crystal	space group	system	method	remark	computed energy band gap [eV]	measured
NbTaGd₂O₈	P2, no. 3	-	DFT-HSE06	-	5.11	-
rhombohedral KO₃I	-	(112̄0) surface plane, slab thickness = 9.2 Å	DFT-PBEsol	-	2.92	bulk KO3I (P1): optical gap = 4.02 eV (single crystal, 298 K, optical absorption edge)
Zn₅Ag₂Rh	I4/mmm, no. 139	(100) surface plane, slab thickness = 5.9 Å	DFT-HSE06	-	0.00	-
CaMgF4	C2/c	-	GAM	-	7.03	-
Mo₆Ti	Fmmm, no. 69	(001) surface plane, slab thickness = 15.4 Å	DFT-r2SCAN	-	0.00	-
Pd₃Ge₄	R3̄m, no. 166	(112̄0) surface plane, slab thickness = 7.9 Å	DFT-PBEsol	-	0.00	-
Cu₃Ca₂	-	(101̄0)-oriented film, about 11 Å thick, with lithium in place of the outermost calcium	DFT-r2SCAN	-	0.00	-
SnSi₃	Cm, no. 8	-	OFR2	-	0.24	-
SnPb₃SSe₃	Cm, no. 8	(010) surface plane, slab thickness = 4.2 Å	DFT-HSE06	-	2.05	-
RhLiRb₂Br₆	P3̄m1, no. 164	(112̄0) surface plane, slab thickness = 10.9 Å	HISS	-	3.43	-
HfZnN₂	R3̄m, no. 166	(112̄0) surface plane, slab thickness = 6.6 Å	DFT-HSE06	-	2.85	-
sanguite (KCuCl3)	P21/c	-	DFT-HSE06	not the ground state	2.72	-
CuPd₂V	P4/mmm, no. 123	(110) surface plane, slab thickness = 9.6 Å	DFT-HSE06	-	0.00	-
Pd6Ga8Al	R-3	-	DFT-HSE06	-	0.00	-
SnGe₂	I4₁/amd, no. 141	(001) surface plane, 9.0 Å slab, dangling bonds saturated with H	DFT-HSE06	-	1.10	-
Mo₃W₅	R32, no. 155	(101̄0) surface plane, slab thickness = 4.1 Å	DFT-r2SCAN	-	0.00	-
In₂BiSbTe₆	Pm, no. 6	-	r²SCAN+D3(BJ)	-	0.22	-
MgBa₅	P4/mmm, no. 123	-	DFT-HSE06	-	0.00	-
SiSe	Cmc21	-	MVS	-	0.76	-
Y₂Sb	P4/nmm, no. 129	(100) surface plane, slab thickness = 6.6 Å	HISS+SOC	-	0.00	-
CoTi₄Ge₃	I4/mcm, no. 140	(101) surface plane, slab thickness = 4.4 Å	HISS	-	0.00	-
RbMnSe2	I-4m2	(100) surface, 7.9 Å film	vdW-DF-cx	-	0.00	-
MgHg3S3Se	R3m	-	WC	-	0.00	-
SbAsTe₃	Pnma, no. 62	two-dimensional crystal, 1 ML	PBEsol+D3	-	0.71	-